Simulation summary

MoSc6O12 [R-3]
functional: LDA
computed band gap Eg: 2.59 eV

Al2Ni4NbSc [P-6m2]
functional: HSE06
lowest zone-center optical phonon frequency (negative if imaginary): 110.1 cm-1